{"compound": "vacancy-compensated antipolar Pbca-Hf0.5Zr0.5O2 (6.25 cation% Al, 3.12 cation% Ti, 1.56% of O sites vacant)", "system": "zero pressure, one Zr15Hf14Al2TiO63 SQS", "method": "r2SCAN+rVV10", "ECN of Ti": 5.2, "average length of bonds to Ti [Å]": 1.961, "ECN of O": 3.4, "average length of bonds to O [Å]": 2.114}
{"compound": "superlattice of alternating (001) layers of perovskite BaTiO3 and BaZrO3", "system": "2 and 2 cation planes in turn, stress-free, space group Pnc2", "method": "r2SCAN+rVV10", "remark": "not checked against measurements", "ECoN(Ti)": 4.4, "maximum Ti displacement from the ideal position [Å]": 0.26, "mean Zr–X distance (X = bonded atom) [Å]": 2.088, "shortest Zr bond length [Å]": 2.070, "ECoN(Zr)": 6, "maximum Zr displacement from the ideal position [Å]": 0.09}